DFT results

According to r2SCAN, against HSE06's band edges, H_i in As4BeGe2Zn [I-42m] has a H⁺ interstitial formation energy at the valence band edge of 1.32 eV.